DFT results

Formula & Case & Theory & Remark & Result \\
\hline
pristine ruthenium (0001) substrate & C atom (bonded to H and 2 C, and to Ru of the surface; C-C 1.44 Å, C-surface Ru 2.17 Å; one of 2 alike) of intact adsorbed PhSH, surface concentration Γ = 0.99 nm⁻² & RPBE ΔSCF on r2SCAN+rVV10 geometries & its lab check passed, but had no case like this; at best metastable, as a reacted form is lower & C 1s binding energy (referenced to the Fermi level, calibrated to one measured line) 284.28 eV \\
adlayer of atomic F on Si-terminated IrSi(011) (axes b < a < c) & in-plane cell area 1.57 nm² & rev-vdW-DF2 & the surface itself rearranges; at best metastable in rev-vdW-DF2; may be far too high, as forms that rebuild the surface were set aside & electron work function at a surface coverage of 12.7 nm⁻² 6.92 eV; mean atoms-in-molecules (Bader) net charge per adsorbate at 12.7 per square nanometre -0.82 e \\
amorphous Ga-Zn mixed oxide with a molar Ga-to-Zn ratio of 1:1 & Ga atom (neighbours O at 1.86, 1.91 and 2.07 Å; nearest metal Zn at 3.17 Å; 1.57 Å from the defect) with the most spin in its sphere at an O vacancy (charge +1; the missing O was bonded to 2 Ga and 1 Zn; nearest metals Ga at 1.6 Å, Zn at 2.6 Å, Ga at 2.7 Å, Ga at 3.1 Å and Zn at 3.2 Å) & HSE06 on r2SCAN geometries & not checked against measurements; a learned potential made the glass; this method's Ga and In couplings were 30 to 70% too small in two measured radicals; the isotropic part lacks core polarization; this form is never the stable one in HSE06 & Ga-69 isotropic HFCC 4338 MHz; smallest-magnitude principal value of the ⁶⁹Ga hyperfine tensor 4263 MHz; ⁶⁹Ga hyperfine principal value (intermediate in magnitude) 4265 MHz; largest-magnitude principal component of the gallium-69 hyperfine interaction 4485 MHz \\
indium(III) phosphide & P vacancy (V_P), overall spin moment 1 μB when the defect charge is +2, 0 μB when it is +1 & DD-r2SCAN & one charge is never the lowest (negative U); such values missed their lab check & E_em for electron capture at q = +2 (vertical, if radiative) 0.73 eV; vertical optical transition energy for hole ionization at q = +2 0.75 eV \\
gas-phase reaction SnI4 + H2S → SnI3(SH) + HI & - & transition-state theory on CCSD(T)//PBE0-D3(BJ) & not checked against measurements; the barrier from the reactants' complex may be much higher & log10 of the pseudo-first-order rate constant in s⁻¹ at 100 Pa of co-reactant and 200 °C -8.6; log10 of the pseudo-first-order rate constant in s⁻¹ at 100 Pa of co-reactant and 300 °C -6.5; log10 of the pseudo-first-order rate constant in s⁻¹ at 100 Pa of co-reactant and 400 °C -5.1 \\
initially bare Al(100), after adsorbing 0.8 F per nm² & reaction 1/2 F2(g) → F(surface), 1.27 nm² cell & rev-vdW-DF2//r2SCAN+rVV10 & r2SCAN+rVV10 missed its lab check & avg. reaction energy, zero to current coverage -4.19 eV \\
two-atom system of uncharged Na and Tl in free space & lowest potential curve found, separated-atom asymptote set to zero & scalar-relativistic CCSD(T) & not checked against measurements; lacks spin-orbit coupling, which matters here & interatomic potential energy U(r) at r = 1.5 Å 15.40 eV; interatomic potential energy U(r) at r = 1.6 Å 10.70 eV; interatomic potential energy U(r) at r = 1.8 Å 5.331 eV; interatomic potential energy U(r) at r = 2 Å 2.552 eV; interatomic potential energy U(r) at r = 2.2 Å 1.081 eV; interatomic potential energy U(r) at r = 2.4 Å 0.253 eV \\
gas-phase dissociative electron attachment e⁻ + AlMe2(OH2) → AlMe2⁻ + H2O & - & r2SCAN-D4//ωB97X-D3(BJ) & not checked against measurements & thermodynamic threshold (T = 0 K) -0.16 eV \\
amorphous In-Ga mixed oxide with a molar In-to-Ga ratio of 1:2 & Ga atom (bonded to 5 O at 1.88 to 2.11 Å), melt-quench model no. 2, without defects & r2SCAN with semicore states & such values missed their lab check; a learned potential made the glass & quadrupole interaction constant C_Q of the ⁷¹Ga nucleus 22.9 MHz \\
electron-impact fragmentation of AuCl(NH₃) gas into the anion AuCl⁻ and the cation NH₃⁺ & - & CCSD(T)//ωB97X-D3(BJ) & not checked against measurements & thermodynamic threshold (T = 0 K) 9.99 eV \\
gaseous MgI2⁻ & doublet, anion of: magnesium diiodide & ωB97X-D3(BJ) & - & harmonic frequency ω_1 (of 3 modes, lowest first) 52 1/cm; harmonic frequency ω_2 (of 3 modes, lowest first) 231 1/cm; harmonic frequency ω_3 (of 3 modes, lowest first) 302 1/cm \\
tetragonal (P42/nmc) ZrO2 with La on 6.25% of the cation sites and compensating vacancies on 1.56% of the O sites & clamped to the polar phase's (111) plane at -3% biaxial strain, in its own lowest orientation, one quasi-random Zr30La2O63 cell & r2SCAN+rVV10 & the tetragonal cell is distorted, and is tetragonal only on average & average Born effective charge of La 4.29 e; average Born effective charge of Zr 5.26 e; average Born effective charge of O -2.64 e \\